DFT results

ordered Mg0.5Hg0.5S (No. 160), ε_biax = +3% in the (0001) plane by vdW-DF-cx → theoretical min. direct gap 0.687 eV
HfSeTe (P-3m1) by PET-OMat-S (machine-learned potential) (remark: doubtful: it includes the strain energy of another functional's geometry) → E_f -0.91 eV per atom
Al2VTi3C2 (No. 156), ε_biax = +1% in the (0001) plane by r²SCAN → lattice parameter a 3.038 Å, cell length c 13.51 Å, theoretical density 4.192 g cm⁻³, nearest-neighbor distance averaged over all atoms 2.269 Å, smallest first-neighbour distance of aluminum 2.760 Å, longest center-to-vertex distance in the Al coordination polyhedron 3.038 Å
CuSbBr4 (No. 10) by DFT-LDA → V/N 26.2 Å³ per atom